DFT results

cubic ZrTaMo₂ [Fm3̄m] (on the lattice of ZrTaNb2) was studied in PBEsol+DMFT, where its largest lasting moment of a d shell in the paramagnet equals 0.217 μB, its largest instantaneous moment of a d shell equals 1.797 μB and its mass enhancement of the quasiparticles equals 1.119.